Simulation summary

| Compound | Case | Theory | Remark | Infrared intensity (per cell, field normal to the surface) [km/mol] |
|---|---|---|---|---|
| OH-terminated α-cristobalite SiO2(101) with 4.9 single Si-OH groups per nm² | band of the Si-O stretch of OH bonded to Si (mixed with the bend of OH bonded to Si; motion of the slab's own bonds; one mode per cell) at the reacting site before the step Hf-O-H* + Ti(OMe)4 → Hf-O-Ti(OMe)3* + MeOH (earlier: HfCl4 binds at O-H and loses Cl as HCl, then H2O replaces the grafted group's Cl with OH, releasing HCl (three times)), 1.6 nm² surface cell | rev-vdW-DF2 | not checked against measurements | 55 |